Simulation summary

compound  space group  system  functional  remark  result
trigonal Ga6Se5S  P3m1, No. 156  -  DFT (LDA)  -  bulk modulus B0 35 GPa
monoclinic TaNbMoSi6  P2, No. 3  -  AM05  -  density of states within about 0.2 eV of the Fermi energy 0.332 states/eV per atom
tetragonal MgScNS  P4/mmm, No. 123  -  DFT (LDA)  -  mean atomic volume 14 Å3/atom
monoclinic ordered Hf0.5Ti0.5O3  Pm, No. 6  -  DFT (r2SCAN)  doubtful  electron effective mass 3.29 m_e
triclinic Na2InYIBr5  P1, No. 1  on the lattice of Na2InSbIBr5  DFT-PBEsol  -  wavenumber of the lowest-lying optical phonon at the Brillouin zone centre (negative if imaginary) 34.63 1/cm; average high-frequency dielectric constant 3.866; isotropically averaged refractive index n(λ → ∞) 1.966
tetragonal AgLaF4  P4/mmm, No. 123  -  rMS-RPBEl  -  ΔEf -2.9 eV/atom
monoclinic ordered Ga0.5Al1.5AsBi  Cm, No. 8  -  vdW-DF2  -  ΔEf -0.3 eV/atom
rhombohedral ordered AlP0.8As0.2  R3m, No. 160  -  DFT-PBEsol  -  wavenumber of the lowest-lying optical phonon at the Brillouin zone centre (negative if imaginary) 60.80 1/cm; average high-frequency dielectric constant 8.527; direction-averaged lattice contribution to the thermal conductivity at 300 K 43.04 W m⁻¹ K⁻¹; κ_lat ⊥ c at 300 K 51.95 W m⁻¹ K⁻¹; average lattice thermal conductivity of the isotopically pure crystal at 300 K 43.04 W m⁻¹ K⁻¹; isotropically averaged refractive index n(λ → ∞) 2.920